We ran MACE-MPA-0 (machine-learned potential) on monoclinic Sn<sub>2</sub>Ge<sub>2</sub>Te<sub>3</sub>Se (Cm, #8) (remark: doubtful: the cell and its end members may not have kept one structure) and found that its ΔH<sub>mix</sub> relative to SnGeTe<sub>2</sub> (Cm) and SnGeSe<sub>2</sub> (Cm) is 2.099 meV per atom.